Relaxed structures from a DFT study of the Al vacancy at the As core of the 30° Shockley partial in AlAs (F-43m)

They can include metastable forms and reference structures, such as a clean host or a free molecule. Learned potentials proposed many of the starting structures, and made any amorphous part.

The defect in the dipole's cell (Al287As288, charge +1), relaxed in r2SCAN:
575
Lattice="21.4726 -19.6914 0.9582 20.3661 19.6914 -0.876 0 0 16.0645" pbc="T T T"
As 12.517 9.416 -0.381
Al 14.854 10.232 -0.255
Al 28.773 10.236 -0.308
As 17.221 6.145 -0.21
As 24.191 6.132 -0.176
Al 26.504 6.945 -0.229
Al 19.548 6.953 -0.175
As 19.514 9.409 -0.185
As 26.469 9.406 -0.229
Al 21.834 10.219 -0.177
As 14.877 12.694 -0.227
Al 24.137 13.487 -0.158
Al 24.263 3.674 -0.122
As 21.827 12.676 -0.136
Al 17.209 13.512 -0.148
As 24.143 15.943 -0.079
As 17.273 15.972 -0.056
Al 19.603 16.809 -0.027
Al 12.991 -2.888 0.188
Al 26.91 -2.865 0.216
As 31.693 -3.6 0.368
Al 10.733 -6.266 0.456
Al 31.672 -6.084 0.471
As 10.745 -3.804 0.468
As 8.404 -7.005 0.608
Al 6.055 -2.903 0.806
Al 34.047 -2.818 0.83
As 6.029 -0.456 1.047
Al 3.824 0.461 1
As 41.281 -0.42 1.084
Al 38.978 0.413 1.14
As 34.215 -0.374 1.231
As 4.245 2.888 1.228
Al 6.627 3.643 1.32
As 6.67 6.112 1.381
As 9.318 -0.505 1.534
Al 34.547 3.752 1.478
As 34.587 6.205 1.511
Al 9.012 6.914 1.545
As 32.24 3.022 1.636
Al 11.349 10.264 1.605
As 11.438 2.824 1.681
As 13.709 6.141 1.706
Al 29.958 7.009 1.659
As 29.939 9.459 1.681
Al 13.761 3.686 1.788
Al 27.728 3.68 1.827
As 20.708 6.13 1.84
As 27.666 6.144 1.772
Al 23.027 6.943 1.832
Al 16.043 6.958 1.787
As 16.023 9.415 1.766
As 22.992 9.401 1.826
Al 18.351 10.229 1.822
Al 25.306 10.212 1.789
As 25.294 12.67 1.828
As 30.082 -0.431 1.917
Al 11.547 0.383 1.929
As 18.456 2.862 1.884
As 25.423 2.856 1.89
Al 20.78 3.673 1.897
As 18.361 12.689 1.862
Al 20.682 13.508 1.884
As 16.225 -0.407 2.023
As 23.254 -0.425 2.026
Al 18.562 0.409 2.01
Al 25.563 0.399 1.997
As 20.727 15.968 1.976
Al 23.039 16.806 1.963
As 18.762 -16.814 2.213
Al 21.076 -15.984 2.179
Al 21.141 -6.149 2.239
As 14.097 -3.663 2.244
As 21.077 -3.692 2.162
Al 16.412 -2.861 2.167
Al 23.398 -2.879 2.171
As 21.147 -13.524 2.251
Al 16.529 -12.686 2.308
Al 23.47 -12.709 2.261
As 16.532 -10.228 2.325
As 23.495 -10.249 2.28
Al 18.847 -9.419 2.279
Al 25.824 -9.44 2.325
As 18.822 -6.961 2.252
As 25.815 -6.978 2.29
Al 14.168 -6.136 2.317
As 28.1 -3.694 2.265
Al 30.423 -2.833 2.305
Al 32.214 0.668 2.305
Al 28.143 -6.153 2.361
Al 9.453 -2.837 2.35
As 30.503 -10.296 2.46
Al 11.887 -9.432 2.454
As 11.868 -6.969 2.481
As 32.841 -6.949 2.511
Al 7.232 -6.213 2.634
Al 35.184 -6.157 2.729
As 7.232 -3.767 2.717
As 35.24 -3.696 2.819
Al 37.593 -2.883 2.919
Al 7.465 0.4 2.894
As 2.81 -0.422 3.033
As 37.823 -0.428 3.128
Al 0.525 0.424 3.067
Al 35.52 0.376 3.221
As 7.803 2.819 3.341
As 35.667 2.86 3.446
Al 33.432 7.005 3.536
Al 10.17 3.596 3.619
As 10.184 6.076 3.592
As 12.515 9.419 3.638
Al 31.147 3.824 3.677
As 31.105 6.26 3.663
Al 12.512 6.946 3.691
Al 28.778 10.243 3.705
As 14.941 2.863 3.822
As 28.891 2.858 3.824
As 17.214 6.135 3.807
As 24.193 6.131 3.837
Al 19.542 6.949 3.842
Al 26.505 6.954 3.783
As 19.516 9.407 3.831
As 26.471 9.413 3.785
Al 14.85 10.238 3.763
Al 21.837 10.223 3.839
As 14.869 12.702 3.793
As 21.948 2.854 3.912
Al 17.276 3.679 3.874
Al 24.259 3.673 3.89
As 21.841 12.685 3.879
Al 17.201 13.513 3.873
Al 24.155 13.505 3.853
As 24.198 15.97 3.938
As 19.763 -0.418 4.011
As 26.69 -0.426 4.038
Al 15.019 0.413 4.013
Al 22.076 0.398 4.012
Al 28.994 0.379 3.961
As 17.254 15.973 3.972
Al 19.582 16.806 3.998
As 12.665 -0.412 4.062
As 22.222 -16.807 4.184
Al 17.602 -15.991 4.236
Al 24.552 -15.978 4.198
As 17.587 -3.687 4.172
As 24.576 -3.702 4.201
Al 12.911 -2.856 4.25
Al 19.901 -2.872 4.152
Al 26.899 -2.874 4.239
As 17.671 -13.524 4.301
As 24.632 -13.521 4.275
Al 19.986 -12.704 4.266
Al 26.97 -12.722 4.337
As 27.003 -10.255 4.345
As 20.003 -10.242 4.286
Al 15.372 -9.415 4.337
Al 22.325 -9.429 4.284
As 15.343 -6.955 4.31
As 22.308 -6.97 4.256
Al 24.635 -6.16 4.283
Al 17.656 -6.145 4.255
As 13.066 -10.238 4.428
Al 29.337 -9.433 4.445
As 29.35 -6.955 4.392
As 10.589 -3.602 4.427
As 31.709 -3.589 4.38
Al 10.662 -6.104 4.463
Al 31.678 -6.078 4.485
As 8.39 -6.994 4.621
Al 6.143 -2.898 4.768
Al 34.087 -2.847 4.833
As 6.387 -0.439 4.942
Al 32.287 0.668 4.895
Al 4.064 0.421 5.002
As 41.206 -0.422 5.132
Al 38.912 0.417 5.185
As 4.255 2.877 5.24
As 34.429 -0.439 5.267
Al 6.598 3.69 5.319
As 6.664 6.148 5.4
Al 34.571 3.758 5.478
As 34.595 6.21 5.526
Al 9.005 6.942 5.564
Al 11.349 10.273 5.621
As 11.394 2.797 5.699
As 32.283 3.001 5.656
As 13.698 6.127 5.723
Al 29.951 7.014 5.688
As 29.936 9.46 5.699
Al 13.738 3.666 5.798
Al 27.717 3.682 5.815
As 27.661 6.145 5.783
Al 23.03 6.943 5.846
Al 16.035 6.951 5.8
As 16.021 9.411 5.779
As 22.992 9.401 5.841
Al 18.351 10.227 5.836
Al 25.306 10.21 5.804
As 25.29 12.666 5.846
As 18.465 2.863 5.891
As 25.415 2.855 5.901
Al 20.785 3.676 5.909
As 20.712 6.132 5.854
As 18.367 12.687 5.874
Al 20.688 13.51 5.895
As 16.294 -0.414 5.986
As 23.222 -0.429 6.042
As 30.278 -0.364 5.959
Al 18.603 0.409 5.999
Al 25.525 0.397 6.023
As 20.74 15.97 5.983
Al 23.054 16.81 5.964
As 18.746 -16.811 6.232
Al 21.064 -15.981 6.2
As 14.118 -3.701 6.226
As 21.068 -3.693 6.176
Al 16.421 -2.868 6.167
Al 23.389 -2.882 6.187
Al 11.628 0.389 6.202
As 21.143 -13.521 6.269
Al 16.534 -12.68 6.322
Al 23.466 -12.699 6.282
As 16.53 -10.22 6.341
As 23.496 -10.24 6.298
Al 18.846 -9.417 6.297
Al 25.828 -9.432 6.344
As 18.817 -6.958 6.268
As 25.824 -6.969 6.307
Al 14.174 -6.16 6.319
Al 21.137 -6.15 6.255
As 28.125 -3.674 6.277
Al 30.452 -2.796 6.316
Al 11.888 -9.443 6.432
As 11.869 -6.99 6.407
Al 28.155 -6.139 6.377
As 30.501 -10.276 6.481
As 32.839 -6.942 6.529
Al 9.522 -2.996 6.598
Al 7.227 -6.219 6.652
As 7.225 -3.773 6.75
Al 35.181 -6.152 6.757
As 35.229 -3.691 6.863
Al 37.58 -2.873 6.951
As 2.867 -0.416 6.982
Al 0.57 0.423 7.04
Al 7.346 0.442 7.056
As 37.775 -0.415 7.198
As 9.529 -0.596 7.258
Al 35.471 0.439 7.315
As 7.775 2.862 7.341
As 35.667 2.9 7.477
Al 33.427 7.007 7.549
Al 10.159 3.62 7.626
As 10.179 6.093 7.607
Al 31.123 3.759 7.668
As 31.113 6.213 7.67
Al 12.512 6.954 7.702
As 12.517 9.425 7.653
Al 28.768 10.23 7.72
As 14.974 2.868 7.824
As 28.856 2.882 7.829
As 17.224 6.147 7.82
Al 26.502 6.942 7.801
As 19.518 9.412 7.847
As 26.466 9.4 7.801
Al 14.855 10.237 7.777
As 14.88 12.699 7.806
Al 29.026 0.431 7.91
As 21.951 2.854 7.927
Al 17.297 3.695 7.88
Al 24.263 3.672 7.907
As 24.19 6.129 7.855
Al 19.551 6.956 7.855
Al 21.838 10.224 7.854
As 21.836 12.683 7.896
Al 17.213 13.516 7.886
Al 24.147 13.498 7.867
As 19.754 -0.416 8.037
As 26.723 -0.417 8.022
Al 15.239 0.427 8.015
Al 22.068 0.397 8.038
As 17.28 15.975 7.981
As 24.168 15.957 7.955
Al 19.612 16.811 8.013
As 12.995 -0.459 8.085
As 22.227 -16.808 8.194
Al 24.555 -15.981 8.209
As 17.582 -3.685 8.189
As 24.582 -3.697 8.213
Al 19.898 -2.87 8.17
Al 26.907 -2.867 8.246
Al 17.611 -15.983 8.262
As 17.673 -13.518 8.32
As 24.633 -13.523 8.288
Al 19.989 -12.702 8.287
As 20.006 -10.24 8.302
Al 22.328 -9.427 8.304
As 15.333 -6.954 8.332
As 22.311 -6.967 8.271
Al 24.638 -6.157 8.3
Al 17.65 -6.145 8.272
Al 13.008 -2.92 8.261
Al 26.967 -12.716 8.361
As 27.001 -10.252 8.369
As 13.048 -10.225 8.44
Al 15.363 -9.417 8.357
As 29.345 -6.956 8.413
As 31.693 -3.597 8.401
Al 29.334 -9.431 8.468
Al 10.737 -6.311 8.468
Al 31.672 -6.081 8.505
As 10.776 -3.899 8.454
As 8.4 -7.018 8.63
Al 6.095 -2.9 8.77
Al 34.046 -2.816 8.863
As 6.166 -0.435 9.003
As 41.304 -0.419 9.145
Al 3.924 0.44 9.05
Al 38.994 0.413 9.187
As 34.211 -0.372 9.264
As 4.241 2.886 9.261
Al 6.597 3.683 9.339
As 6.662 6.14 9.428
Al 34.546 3.755 9.511
As 34.584 6.208 9.543
Al 9.006 6.928 9.589
Al 11.35 10.269 9.639
As 11.455 2.835 9.676
As 32.239 3.024 9.669
As 13.718 6.15 9.73
Al 29.956 7.005 9.691
As 29.939 9.455 9.711
As 9.612 -0.615 9.796
Al 13.781 3.698 9.793
As 27.665 6.142 9.803
Al 16.052 6.966 9.814
As 16.029 9.423 9.797
Al 25.31 10.215 9.818
As 30.078 -0.43 9.949
As 18.473 2.867 9.905
As 25.423 2.856 9.921
Al 20.792 3.681 9.924
Al 27.727 3.679 9.859
As 20.715 6.137 9.87
Al 23.033 6.948 9.863
As 22.997 9.406 9.858
Al 18.358 10.236 9.853
As 18.371 12.696 9.895
As 25.301 12.673 9.857
Al 20.693 13.515 9.915
Al 11.79 0.426 10.001
Al 18.63 0.416 10.05
Al 25.561 0.398 10.026
As 20.752 15.976 10.011
Al 23.071 16.813 9.995
As 16.325 -0.413 10.068
As 23.251 -0.424 10.052
Al 21.081 -15.987 10.221
As 21.076 -3.69 10.188
Al 16.452 -2.869 10.205
Al 23.398 -2.879 10.2
As 18.765 -16.813 10.25
As 21.148 -13.526 10.288
Al 16.527 -12.686 10.339
Al 23.472 -12.712 10.304
As 23.494 -10.25 10.318
Al 18.845 -9.419 10.31
As 18.82 -6.96 10.28
As 25.814 -6.98 10.327
Al 21.14 -6.148 10.269
As 14.145 -3.692 10.29
As 28.097 -3.693 10.297
Al 30.42 -2.832 10.337
Al 32.21 0.67 10.336
As 16.53 -10.227 10.353
Al 25.824 -9.442 10.369
Al 14.188 -6.162 10.358
Al 28.141 -6.152 10.396
Al 9.546 -3.022 10.363
As 30.502 -10.285 10.504
Al 11.898 -9.464 10.484
As 11.891 -7.012 10.489
As 32.842 -6.945 10.545
Al 7.239 -6.215 10.65
As 7.256 -3.763 10.719
Al 35.185 -6.155 10.762
As 35.241 -3.695 10.852
Al 7.545 0.379 10.896
Al 37.593 -2.882 10.952
As 2.914 -0.422 11.098
Al 0.597 0.416 11.116
As 37.818 -0.427 11.16
Al 35.516 0.378 11.253
As 7.831 2.804 11.33
As 35.667 2.862 11.48
Al 10.19 3.574 11.616
As 10.199 6.058 11.631
Al 33.432 7.001 11.574
Al 31.145 3.824 11.71
As 31.104 6.26 11.697
Al 12.522 6.944 11.717
As 12.517 9.417 11.67
Al 28.782 10.241 11.736
As 14.983 2.885 11.834
As 17.227 6.15 11.836
Al 26.508 6.955 11.815
As 26.475 9.416 11.816
Al 14.852 10.238 11.794
As 14.87 12.702 11.824
As 21.954 2.858 11.943
As 28.889 2.859 11.856
Al 17.315 3.699 11.897
Al 24.264 3.676 11.922
As 24.197 6.136 11.869
Al 19.555 6.96 11.873
As 19.524 9.418 11.863
Al 21.846 10.232 11.87
As 21.854 12.695 11.911
Al 17.203 13.514 11.904
Al 24.17 13.516 11.879
Al 28.991 0.379 11.994
As 17.259 15.973 12.002
As 24.236 15.983 11.97
Al 19.588 16.805 12.026
As 12.875 -0.404 12.108
As 19.794 -0.416 12.063
As 26.686 -0.425 12.07
Al 22.098 0.403 12.052
Al 15.201 0.457 12.06
As 22.24 -16.812 12.223
Al 24.572 -15.995 12.243
As 17.612 -3.693 12.213
As 24.573 -3.7 12.234
Al 19.922 -2.871 12.19
Al 17.602 -15.99 12.269
As 17.669 -13.523 12.333
As 24.638 -13.535 12.317
Al 19.984 -12.704 12.299
As 20.001 -10.241 12.318
Al 22.323 -9.428 12.319
As 22.306 -6.968 12.288
Al 17.668 -6.152 12.292
Al 24.633 -6.158 12.318
Al 13.002 -2.889 12.301
Al 26.897 -2.872 12.272
Al 26.975 -12.736 12.396
As 27.005 -10.266 12.392
Al 15.376 -9.428 12.374
As 15.355 -6.969 12.352
As 29.347 -6.955 12.428
As 10.685 -3.679 12.435
As 31.706 -3.59 12.413
As 13.068 -10.243 12.471
Al 29.334 -9.431 12.486
Al 10.71 -6.2 12.484
Al 31.676 -6.079 12.518
As 8.398 -6.987 12.65
Al 6.191 -2.878 12.767
Al 34.083 -2.848 12.865
Al 32.282 0.668 12.925
As 6.646 -0.458 13.092
As 41.213 -0.423 13.146
Al 4.217 0.388 13.087
Al 38.916 0.418 13.208
As 34.422 -0.44 13.297
As 4.301 2.851 13.278
Al 6.657 3.606 13.364
As 6.689 6.084 13.446
Al 34.569 3.758 13.512
As 34.594 6.209 13.564
Al 9.013 6.922 13.598
As 11.471 2.757 13.734
As 32.281 3.001 13.689
Al 29.952 7.016 13.722
As 29.938 9.465 13.733
Al 11.349 10.266 13.654
Al 13.815 3.66 13.83
Al 27.718 3.685 13.849
As 13.7 6.118 13.751
As 27.662 6.148 13.817
Al 16.042 6.949 13.831
As 16.021 9.409 13.81
Al 25.311 10.209 13.837
As 18.474 2.869 13.927
As 25.415 2.858 13.935
Al 20.795 3.681 13.943
As 20.716 6.137 13.887
Al 23.035 6.947 13.879
As 22.996 9.405 13.875
Al 18.352 10.226 13.868
As 18.367 12.686 13.905
As 25.288 12.669 13.88
Al 20.689 13.508 13.925
As 30.274 -0.365 13.991
As 11.448 0.254 14.011
As 20.743 15.969 14.011
Al 23.057 16.807 13.988
As 16.338 -0.416 14.059
As 23.229 -0.426 14.087
Al 18.641 0.418 14.054
Al 25.53 0.399 14.06
Al 21.07 -15.984 14.232
As 21.076 -3.692 14.217
Al 16.459 -2.873 14.21
Al 23.395 -2.879 14.223
As 18.75 -16.811 14.264
As 21.142 -13.523 14.301
Al 23.465 -12.702 14.314
As 23.495 -10.242 14.33
Al 18.847 -9.419 14.331
As 18.821 -6.96 14.307
As 25.822 -6.969 14.34
Al 21.141 -6.15 14.291
As 14.158 -3.715 14.282
As 28.123 -3.673 14.31
Al 30.451 -2.796 14.349
Al 16.533 -12.683 14.356
As 16.532 -10.225 14.379
Al 25.826 -9.433 14.381
Al 14.193 -6.179 14.363
Al 28.153 -6.138 14.41
As 30.503 -10.292 14.513
Al 11.893 -9.449 14.481
As 11.881 -6.989 14.473
Al 9.532 -3.409 14.536
As 32.838 -6.948 14.561
Al 7.228 -6.238 14.693
Al 35.18 -6.155 14.788
As 7.19 -3.758 14.799
As 35.226 -3.694 14.892
Al 37.577 -2.875 14.978
As 2.864 -0.421 14.981
Al 0.565 0.425 15.048
As 37.769 -0.417 15.216
Al 35.466 0.437 15.341
Al 7.591 0.289 15.446
As 7.865 2.749 15.403
As 35.666 2.897 15.508
As 10.198 6.058 15.623
Al 33.426 7.009 15.588
Al 10.205 3.577 15.702
Al 31.124 3.76 15.701
As 31.114 6.214 15.703
Al 12.52 6.944 15.738
Al 29.029 0.432 15.945
As 14.975 2.88 15.877
As 28.856 2.884 15.862
Al 17.305 3.695 15.919
As 12.852 -0.397 16.019
Al 15.168 0.443 16.013
As 21.95 2.856 15.965
As 19.756 -0.415 16.094
As 26.727 -0.415 16.059
Al 22.07 0.4 16.082
As 22.238 -16.809 16.223
Al 24.573 -15.988 16.235
As 17.588 -3.685 16.24
As 24.584 -3.695 16.248
Al 19.904 -2.871 16.211
Al 17.609 -15.984 16.292
As 24.637 -13.53 16.313
Al 19.987 -12.702 16.317
As 20.006 -10.241 16.335
Al 22.327 -9.426 16.335
As 22.313 -6.967 16.305
Al 24.639 -6.154 16.332
Al 17.655 -6.146 16.311
As 17.672 -13.52 16.352
Al 26.977 -12.738 16.387
As 27.004 -10.268 16.396
Al 15.365 -9.42 16.395
As 15.338 -6.958 16.378
As 29.344 -6.961 16.443
As 13.049 -10.221 16.488
Al 29.335 -9.437 16.497
